Simulation summary

| formula | system | functional | remark | initial Bader charge of the Si recoil atom [e] | mean Bader charge ⟨q_Si⟩ of its bonding partners before the recoil [e] |
|---|---|---|---|---|---|
| initially bare Si(100), with buckled dimers (p(2×2)), then modified (added HCl: 3.4 per nm²) | recoil ejection of SiCl from the surface, kick along the outward normal to the group SiCl as a whole, which has 3 Si-Si bonds to the surface and whose Si lies 1.95 Å below the highest atom, 1.18 nm² cell at 0 K | r²SCAN | Bader's method divides the host's own bonds unreliably | 0.63 | 0.25 |